DFT results

3C-silicon carbide, Pt atom occupying a Si lattice site (PtSi), 3C polytype, charge +1, spin 1/2, about C1 symmetry, nucleus: Si with 4 C at 1.86 to 1.88 Å, 3.12 Å from the atom with the most spin by DFT-HSE06 → Voronoi atomic spin population ρ 0.016 electrons, PAW-sphere s spin population of the atom -0.001 electrons, p contribution to the site's PAW-sphere spin magnetisation -0.004 electrons, d-projected spin magnetization within the atom's PAW sphere 0.010 electrons
monoclinic HfO2 [P21/c], Bi on Hf's site, charge 0, spin 1/2, about C1 symmetry, nucleus: Hf with 7 O at 2.03 to 2.24 Å, 3.93 Å from the atom with the most spin by DD-PBE0 on HSE06 geometries (remark: this charge is never the stable one) → Voronoi atomic spin population ρ 0.006 electrons